Computed values

Ga at the Pt position in cubic H6Li2Pt (space group Fm-3m, #225) (site fraction 1/8) was studied in BEEF-vdW (remark: doubtful: it includes the strain energy of another functional's geometry), where its ΔE_sub equals 4.66 eV.
Within mBEEF, F substituting for N (next to 4 Hf and 2 W) in HfW3N2 (space group P4mm) (1 in 8) (remark: doubtful: it includes the strain energy of another functional's geometry) is found to have a ΔE_sub of 0.95 eV.
Bi at the Sb position in trigonal La6RhSb2 (space group P31m, #157) (site fraction 1/6) was studied in PET-OMAD-S (machine-learned potential), where its ΔE_sub equals 0.59 eV.
Sc at the Sn position in tetragonal Cu2Se4SnZn (space group I-42m, #121) (site fraction 1/4) was studied in HSE06 (remark: doubtful: it includes the strain energy of another functional's geometry), where its ΔE_sub equals -2.26 eV.
Within PET-OMat-S (machine-learned potential), Ni substituting for Au (next to 5 Au, 4 Sc and 1 V) in ScVAu4 (space group P4/mmm) (1 in 16) is found to have a ΔE_sub of 0.54 eV.
Pt at the Pd position (4-fold site) in orthorhombic Ba2Pd3Sb4Y (space group C222, #21) (site fraction 1/9) was studied in r2SCAN+SOC (remark: doubtful: it includes the strain energy of another functional's geometry), where its ΔE_sub equals 0.10 eV.
Within r2SCAN+rVV10, P at the Se position in triclinic Mo2SSeTe2 (space group P1, #1) (site fraction 1/6) is found to have a ΔE_sub of 1.19 eV.
Within SevenNet-0 (machine-learned potential), Pd substituting for Ni in Y12Ni6Sn (space group Im-3) (1 in 12) is found to have a ΔE_sub of -0.78 eV.
Within r2SCAN+D3(BJ), Nb substituting for Ti in MgTiPd (space group P4/nmm) (1 in 8) is found to have a ΔE_sub of 0.39 eV.
Within LDA, Cl at the Te position (5-fold site) in orthorhombic Sc3Te4 (space group Cmmm, #65) (site fraction 1/16) (remark: doubtful: it includes the strain energy of another functional's geometry) is found to have a ΔE_sub of -0.44 eV.
Within PBEsol, Al at the Zn position in hardystonite (Ca2O7Si2Zn) (site fraction 1/4) is found to have a ΔE_sub of -1.57 eV.
Within r2SCAN+D3(BJ), As substituting for N (next to 2 Sc and 3 Y) in YSc2N3 (space group Cmcm) (1 in 18) is found to have a ΔE_sub of 3.54 eV.
Within PBEsol, Pb at the In position in hexagonal C2InSnY4 (space group P-6m2, #187) (site fraction 1/4) (remark: doubtful) is found to have a ΔE_sub of -0.56 eV.
S at the N position (next to 5 Hf and 1 Ti) in monoclinic Hf2N3Ti (space group P2_1/m, #11) (site fraction 1/12) was studied in PBEsol (remark: doubtful: two programs disagree under PBEsol), where its ΔE_sub equals 2.94 eV.
Within PET-OMAD-S (machine-learned potential), In at the Pb position (site 2 of 2) in rhombohedral IrLiO6Pb2 (space group R3, #146) (site fraction 1/8) is found to have a ΔE_sub of -0.89 eV.
Within r²SCAN, Pd at the Pt position in rhombohedral Ir2La6NiPt (space group R3, #146) (site fraction 1/4) is found to have a ΔE_sub of 0.90 eV.
Within r²SCAN, Pt at the Co position in hexagonal Al9Co2Sr (space group P6/mmm, #191) (site fraction 1/4) is found to have a ΔE_sub of -0.86 eV.
Si at the Ge position in orthorhombic CuGe2Ni5 (space group Pbam, #55) (site fraction 1/8) was studied in r2SCAN+SOC (remark: doubtful: it includes the strain energy of another functional's geometry), where its ΔE_sub equals -0.68 eV.
Within LDA, Cl at the O position in trigonal K2O3S (space group P-3m1, #164) (site fraction 1/18) (remark: doubtful: it includes the strain energy of another functional's geometry) is found to have a ΔE_sub of 2.17 eV.
K at the Rb position in tetragonal Br2CsF2Rb (space group I4mm, #107) (site fraction 1/5) was studied in PET-OMat-S+D3(BJ) (machine-learned potential), where its ΔE_sub equals 0.05 eV.
S at the P position in orthorhombic B2Mo5P (space group Fmmm, #69) (site fraction 1/4) was studied in r²SCAN, where its ΔE_sub equals 1.43 eV.
Within r2SCAN+rVV10, Pd at the Zn position in NTi2Zn MAX phase (site fraction 1/8) is found to have a ΔE_sub of -0.30 eV.
Within TM, Cr substituting for Hg in zinc-blende HgSe (space group F-43m) (1 in 16) (remark: doubtful: it includes the strain energy of another functional's geometry) is found to have a ΔE_sub of 0.38 eV.
Within r2SCAN+SOC, Ge at the Bi position in triclinic AsBi2La6Te3 (space group P-1, #2) (site fraction 1/6) (remark: doubtful: it includes the strain energy of another functional's geometry) is found to have a ΔE_sub of 0.12 eV.